Simulation summary

With GGA-PBEsol, we obtain for Al2N5Sc2Y in C2/m, #12 (remark: doubtful: the cell and its end members may not have kept one structure) an alloy formation enthalpy from the I4/m parent compounds YSc4N5 and YAl4N5 of 67.51 meV/atom.